dissociative electron attachment to gas-phase (SiCl3)2O yielding SiCl3OSiCl2⁻ + Cl (parent molecule: hexachlorodisiloxane) was studied in B2GP-PLYP-D3(BJ)//ωB97X-D3(BJ) (remark: not checked against measurements), where its minimum energy thermochemically required for the reaction at 0 K equals 1.77 eV.
the gas-phase dissociative electron attachment e⁻ + AuMe(PMe3) → Au(PMe3) + CH3⁻ was studied in r2SCAN-D4//ωB97X-D3(BJ) (remark: not checked against measurements), where its minimum energy thermochemically required for the reaction at 0 K equals 3.18 eV.
the gas-phase dissociative ionization e⁻ + Cr(acac)2 → Cr(acac)⁺ + acac + 2 e⁻ (acac: acetylacetonato) was studied in PBE0-D3(BJ)//ωB97X-D3(BJ) (remark: not checked against measurements), where its minimum energy thermochemically required for the reaction at 0 K equals 10.86 eV.
the gas-phase dissociative ionization e⁻ + EtCpH → C5H5⁺ (SMILES [C]1=CC=CC1) + C2H5 + 2 e⁻ (parent molecule: 1-ethylcyclopentadiene) was studied in B2GP-PLYP-D3(BJ)//ωB97X-D3(BJ) (remark: this method's mean absolute error is over its lab check's limit; a ground state's spin is unsure), where its minimum energy thermochemically required for the reaction at 0 K equals 12.77 eV.
the gas-phase ion-pair dissociation e⁻ + GeF3Cl → GeF2Cl⁺ + F⁻ + e⁻ was studied in PBE0-D3(BJ)//ωB97X-D3(BJ) (remark: not checked against measurements), where its minimum energy thermochemically required for the reaction at 0 K equals 11.27 eV.
Within r2SCAN-D4//ωB97X-D3(BJ), the gas-phase dissociative ionization e⁻ + MePO3H2 → CH2P(O)(OH)2 + H⁺ + 2 e⁻ (parent molecule: methylphosphonic acid) (remark: not checked against measurements) is found to have a minimum energy thermochemically required for the reaction at 0 K of 17.80 eV.
the reaction SiOFBr(g) + e⁻ → SiOBr(g) + F⁻(g) was studied in r2SCAN-D4//ωB97X-D3(BJ) (remark: not checked against measurements), where its minimum energy thermochemically required for the reaction at 0 K equals 2.63 eV.
the gas-phase dissociative ionization e⁻ + IrCp(CO)(SMe2) → IrCp(CO) + Me2S⁺ + 2 e⁻ was studied in ωB97M-V//ωB97X-D3(BJ) (remark: not checked against measurements; a ground state's spin is unsure), where its minimum energy thermochemically required for the reaction at 0 K equals 10.67 eV.
the gas-phase ion-pair formation e⁻ + C6F12O → CF3CFC(O)CF(CF3)2⁺ (rearranged) + F⁻ + e⁻ (parent molecule: perfluoro(2-methyl-3-pentanone)) was studied in PBE0-D3(BJ)//ωB97X-D3(BJ) (remark: not checked against measurements), where its minimum energy thermochemically required for the reaction at 0 K equals 10.56 eV.
the reaction ReBr2(g) + e⁻ → ReBr(g) + Br⁻(g) was studied in PBE0-D3(BJ)//ωB97X-D3(BJ) (remark: not checked against measurements; a ground state's spin is unsure), where its minimum energy thermochemically required for the reaction at 0 K equals 0.86 eV.
Within CCSD(T)//ωB97X-D3(BJ), the gas-phase ion-pair formation e⁻ + InEtCl2 → InEtCl⁺ + Cl⁻ + e⁻ (remark: not checked against measurements) is found to have a minimum energy thermochemically required for the reaction at 0 K of 7.23 eV.
Within ωB97M-V//ωB97X-D3(BJ), the reaction MoH5(g) + e⁻ → MoH4⁺(g, rearranged) + H⁻(g) + e⁻ (remark: not checked against measurements) is found to have a minimum energy thermochemically required for the reaction at 0 K of 9.24 eV.